[SevenNet-l3i5 (machine-learned potential)] tetragonal Sn₂TaNb₃Ge₄Sb₂ [I4mm]: lowest zone-centre optic mode frequency (negative when imaginary) = 37.76 cm⁻¹
[PBE0@PBE] BiSbSe₃, 2D slab: theoretical VBM–CBM gap = 1.74 eV